Computed values

[r²SCAN] Nb₂O₃ [C2/c], (101̄) facet: specific surface energy = 1.55 J/m²
[r²SCAN] Ni₅Rh₆Be₅ [P4/mmm] (remark: the magnetic order is undecided): maximum on-site magnetic moment = 0.88 Bohr magnetons, Js = 0.00 T, abs(P(EF)) = 0.00 %, energy gain of the FM state over the most stable alternative spin configuration = -1 meV per magnetic atom